First-principles data

Cd1 Li2 Mg1 P2 [P-4m2, no. 115] was studied in DFT-HSE06, where its formation energy per atom equals -0.7 eV per atom.

Within DFT-HSE06, Rh2Pt7 [Fmmm] is found to have an average DOS within approximately ±0.2 eV of the Fermi level of 1.398 states/eV per atom.

Within SevenNet-l3i5 (machine-learned potential), Co3Cu8 [C2/m] is found to have a mean atomic volume of 12 Å^3/atom.

Within MACE-MPA-0 (machine-learned potential), Cu1 Nb1 Ru1 [I4mm, no. 107] is found to have a bulk modulus of 175 GPa.